Within mBEEF, Hf2SnN [#166] is found to have a formation enthalpy of -1.02 eV per atom.
Ga2ScAsS3 [Cm] was studied in r2SCAN+D3(BJ)-ATM, where its formation enthalpy equals -1.03 eV per atom.
InGaAl2N3Sb [#6] was studied in r²SCAN, where its formation enthalpy equals -0.47 eV per atom.
Mo2BP [P63/mmc] was studied in revTPSS, where its formation enthalpy equals -0.43 eV per atom.
Within DFT-LDA, BaZnGaSi2 [#119] (remark: doubtful: it includes the strain energy of another functional's geometry) is found to have a formation enthalpy of -0.33 eV per atom.
CsSn2F5 [I4/mmm] was studied in GGA-PBEsol, where its formation enthalpy equals -2.38 eV per atom.
Within r²SCAN, YInSSe [R3m] (remark: doubtful: it includes the strain energy of another functional's geometry) is found to have a formation enthalpy of -1.56 eV per atom.
Within HSE, Sc3As2Se [#71] is found to have a formation enthalpy of -1.72 eV per atom.
Within RPA@r2SCAN, Al2CS [#115] is found to have a formation enthalpy of -0.80 eV per atom.
Ca6MgCd3Ga2 [I4mm] was studied in r²SCAN, where its formation enthalpy equals -0.36 eV per atom.
CaLa2Ga [P4mm] was studied in GGA-PBEsol, where its formation enthalpy equals -0.22 eV per atom.
tetragonal silver indium sulfide was studied in GGA-PBEsol, where its formation enthalpy equals -0.44 eV per atom.
Within r²SCAN, HfZr2WN4 [#10] is found to have a formation enthalpy of -1.43 eV per atom.
Ti2Ru3Ga [#123] was studied in HSE, where its formation enthalpy equals -0.90 eV per atom.
Al5As4Sb [#44] was studied in GGA-PBEsol, where its formation enthalpy equals -0.36 eV per atom.
Within r²SCAN, Rb2KInI3Br [Pm] is found to have a formation enthalpy of -1.58 eV per atom.
BaPdLiIn [#160] was studied in GGA-PBEsol, where its formation enthalpy equals -0.43 eV per atom.
Within GGA-PBEsol, Nb4SnC2P [#187] is found to have a formation enthalpy of -0.73 eV per atom.
Within GGA-PBEsol, Pb4SnTe5 [#12] is found to have a formation enthalpy of -0.36 eV per atom.
Within GGA-PBEsol, Tl2SBr2Cl4 [#139] is found to have a formation enthalpy of -0.58 eV per atom.
Ga4AlAsP4 [#160] was studied in GGA-PBEsol, where its formation enthalpy equals -0.42 eV per atom.
Ga2AlB2As5 [#160] was studied in r²SCAN, where its formation enthalpy equals -0.15 eV per atom.
Within r²SCAN, Cu2HgSnS2Te2 [#42] is found to have a formation enthalpy of -0.25 eV per atom.
Within GGA-PBEsol, Pb2CdSnTe4 [#10] is found to have a formation enthalpy of -0.32 eV per atom.